DFT results

crystal & symmetry & system & theory & remark & result \\
\hline
tetragonal CaO6Sn2Sr & I-42m & - & SCAN & - & computed E_g 2.33 eV \\
hexagonal Au10RbSr & P6/mmm & - & SevenNet-0 (machine-learned potential) & - & formation energy from the elements -0.32 eV per atom \\
BaPtSi3 & I4mm & (100) surface, 6.6 Å film & r²SCAN & doubtful & density of states within about 0.2 eV of the Fermi energy 0.487 states/eV per atom \\
rhombohedral C2HfZr & R-3m & - & PBEsol & - & cell parameter a 3.281 angstrom; c 16.07 angstrom; calculated density 9.766 g/cc; average distance from each atom to its closest neighbor 2.314 angstrom; separation of the closest pair of atoms 2.309 angstrom \\
tetragonal PdTiZn2 & P4/mmm & In-on-Zn substitution, x_In = 25% & PBEsol & - & density of states within about 0.4 eV of the Fermi energy 0.737 states/eV per atom \\
trigonal MoS3TeTi & P3m1 & neutral S-site vacancy (site 1 of 3), 24-atom simulation cell, with respect to the elemental phases & PBE+D3(BJ) & - & defect formation energy 1.79 eV \\
tetragonal Al2CoCu & P4/mmm & - & r²SCAN & - & net magnetic moment μ 0.15 μB/atom \\
InN & F-43m & (110) surface, 3.5 Å film & PBEsol & - & E_surf 1.23 J m⁻² \\